| Formula | Space group | Method | Volumetric mass density [g/cc] | Energy relative to competing phases [meV/atom] | D(E$_{F}$) [per eV per atom] |
|---|---|---|---|---|---|
| Cd$_{5}$Pt$_{3}$Pr | No. 38 | r²SCAN | 11.35 | 43 | 0.36 |